With r2SCAN+rVV10, we obtain for the N adatom on mixed OH/H2O-terminated GaN(0001), 3:1 OH:H2O on the top Ga atoms (coverage of 0.95 × 10¹⁴ cm⁻²) (remark: the slab has an unscreened polarization field; the surface is metastable, as it has a lower form; at best metastable, as a reacted form is lower in r2SCAN+rVV10; a bond of the surface opens) a minimum N-Ga distance between adsorbate N and surface Ga of 1.90 Å and a shortest bond from adsorbate N to surface N of 1.36 Å.